Calculations on Zn₆HgO₇ (space group P2₁) with r2SCAN+rVV10 yield a theoretical band gap of 1.0 eV. Calculations on Zn3Sb2As2O6F6 (space group Fmm2) with HSE06 yield a theoretical band gap of 4.8 eV.